Computed values

crystal & functional & result \\
\hline
SiH2Cl/Ir(111) adsorption system & rev-vdW-DF2 & shortest bond from adsorbate Si to surface Ir 2.31 Å; shortest bond from adsorbate Cl to surface Ir 2.49 Å; Si-H bond length within the adsorbate 1.49 Å; Si-Cl bond length within the adsorbate 2.22 Å \\
SiF on the silicon-terminated IrSi(011) surface, Miller index referred to axes b < a < c & rev-vdW-DF2 & shortest bond from adsorbate Si to surface Ir 2.39 Å; shortest bond from adsorbate Si to surface Si 2.58 Å; F-Si bond length within the adsorbate 1.61 Å \\